Calculations on CoFe (Pm-3m) (in shear on (110) along [001], other stresses relaxed) with PBEsol yield a μ_tot per 2-atom cell (shear strain γ = 0%) of 4.46 Bohr magnetons, a μ_tot per 2-atom cell (shear strain γ = 1.4%) of 4.46 Bohr magnetons, a μ_tot per 2-atom cell (shear strain γ = 3.5%) of 4.46 Bohr magnetons, a μ_tot per 2-atom cell (shear strain γ = 7%) of 4.46 Bohr magnetons, a μ_tot per 2-atom cell (shear strain γ = 10.5%) of 4.47 Bohr magnetons and a μ_tot per 2-atom cell (shear strain γ = 14%) of 4.47 Bohr magnetons.
With r2SCAN, we obtain for an ordered alloy formed by replacing 1 out of every 8 Ga atoms with Mn in GaAs (No. 216) (charge-neutral Ga7MnAs8 cell with F-43m symmetry, under [111] uniaxial tensile stress, remaining stresses zero) a total magnetic moment of the 16-atom cell at a tensile strain of 0% of 4 Bohr magnetons, a total magnetic moment of the 16-atom cell at a tensile strain of 1% of 4 Bohr magnetons, a total magnetic moment of the 16-atom cell at a tensile strain of 2.5% of 4 Bohr magnetons, a total magnetic moment of the 16-atom cell at a tensile strain of 5% of 4 Bohr magnetons, a total magnetic moment of the 16-atom cell at a tensile strain of 7.5% of 4.01 Bohr magnetons and a total magnetic moment of the 16-atom cell at a tensile strain of 10% of 4.03 Bohr magnetons.